Computed values

Mg3Sb2As2P2 (Cmm2, No. 35), silicon incorporated on the arsenic sublattice, dopant: Si, 12.5%
functional: GGA-PBEsol
density of states within about 0.4 eV of the Fermi energy: 0.285 states/eV per atom

15R-SiC (R3m), B substituting for C (site 2 of 5), 1 in 20
functional: PBE+D4
remark: doubtful: it includes the strain energy of another functional's geometry
substitution energy: 2.15 eV